Calculated properties

NV⁻ defect with Sn(side) and Sn(back) in 3C-SiC (4.9% ¹³C, 2.5% ²⁹Si) strained by (+1.2, +0.6, 0)% by r²SCAN hyperfine tensors in a cluster-correlation expansion (single nuclei) => T_2,Ramsey 0.410 µs